V4C3 in Cmmm by DFT (LDA) -> density of states within about 0.2 eV of the Fermi energy 0.605 states/eV per atom
Zr4NiGe in I422 by DFT (LDA) -> density of states within about 0.2 eV of the Fermi energy 1.183 states/eV per atom
Sc2ZrN3 in Immm, uniaxially strained by -1.5% along [010] by LAK -> density of states within about 0.2 eV of the Fermi energy 0.183 states/eV per atom
Rh5Zn in Cmmm by DFT (LDA) -> density of states within about 0.2 eV of the Fermi energy 1.344 states/eV per atom